First-principles data

| Compound | Space group | System | Functional | Remark | Result |
|---|---|---|---|---|---|
| Cd4Ta2O9 | No. 165 | - | DFT (r2SCAN) | - | volume 13.0 Å³ per atom |
| Mn7Ge4 | Cm | - | DFT (r2SCAN) | - | bulk modulus 75 GPa |
| Mo4CdPbB4 | No. 121 | - | DFT (r2SCAN) | - | volume 13.4 Å³ per atom |
| SrLuGa3S7 | No. 159 | - | r2SCAN+rVV10 | - | density 4.19 g/cm³; energy above competing phases 86 meV/atom; cohesive energy 4.48 eV/atom |
| Pt2ZnGa | P4/mmm | (111) surface, slab: large | RPBE | - | adsorption energy of H by RPBE -0.15 eV; adsorption energy of S by RPBE -0.82 eV; adsorption energy of H less that of S by RPBE 0.67 eV |
| NiCuBi(111) surface | No. 225 | - | DFT (r2SCAN) | on the first side of (111), next to Cu and Ni | barrier to splitting adsorbed H2 in r2SCAN 0.07 eV; transition-state energy for splitting H2 in r2SCAN -0.31 eV; energy of H2's fragments side by side in r2SCAN -0.37 eV |
| half-Heusler LiInSn(310) surface | - | - | DFT (r2SCAN) | - | surface energy 0.67 J/m² |
| Ba2PbTiO6 | Fm-3m | neutral O vacancy | DFT (r2SCAN) | - | change of the net moment by a vacancy 0.00 μB |